Formula; System; Method; Remark; Wavenumber of the stiffest harmonic H mode [cm^-1]; q_Bader(H) [e]
interstitial H in amorphous In-Ga-Zn oxide (In:Ga:Zn = 1:4:1); charge -1, with H bonded to In at 1.80 Å, and 2.35 Å from the nearest O; DFT (r2SCAN); "a learned potential made the glass; this method's wavenumbers just missed their lab check"; 1597; -0.48